DFT results

Formula	System	Theory	Density of states within about 0.2 eV of the Fermi level [states/eV per atom]	Spin polarisation near the Fermi level [%]	Largest spin moment on one atom [μB]
VTiO$_{4}$	sheet, -0.8% biaxial strain in its plane	LDA (VWN)	0.568	97.83	0.802